DFT results

According to HSE06, double perovskite Ba$_{2}$LiOsO$_{6}$ (biaxial ε$_{∥}$ = +1.5%, (111) plane) has a magnetization M of 0.10 Bohr magnetons per atom.
According to PW91, Fe2RhCo (space group P4/mmm) (+1.12% shear strain between [100] and [001]) has a magnetization M of 2.11 Bohr magnetons per atom.